{"compound": "HCN* → CH* + N* step on an Ru(0001) surface pre-dosed with 9.8 CH per nm²", "system": "surface cell area 1.02 nm²", "method": "optB88-vdW//rev-vdW-DF2", "remark": "not checked against measurements", "reaction energy with each species adsorbed separately [eV]": -0.59}
{"compound": "clean molybdenum (110) surface", "system": "reaction Mo(PhEt)2 → Mo(PhEt)* + PhEt* (Mo(PhEt)2 = bis(ethylbenzene)molybdenum) at a full inhibitor layer of bis(dimethylamino)dimethylsilane (bound by SiMe2(NMe2)2 → SiC6H17N2* + ½ H2; 2.0 per nm²), 1.54 nm² supercell", "method": "optB88-vdW//r2SCAN+rVV10", "remark": "not checked against measurements; a structure isn't fully relaxed; the inhibitors move aside, over an unknown barrier", "ΔE, separated reactants → adsorbed products [eV]": -1.10}